Simulation summary

- reaction Ru(cymene)(chd)* → Ru(cyclo[CH2CHCHCHCHCH])(cymene)* + H* on Ru(0001) precovered with 5.0 O per nm², 1.59 nm² cell, chd: 1,3-cyclohexadiene, cymene: p-cymene: harmonic transition-state theory on rev-vdW-DF2 (remark: this method missed its lab check on clean surfaces' barriers; any barrier to entering the layer is left out; may be too fast, as any rise to the separated fragments isn't counted) decadic logarithm of the reactive sticking coefficient at 300 °C in the absence of blocking by the layer 0.0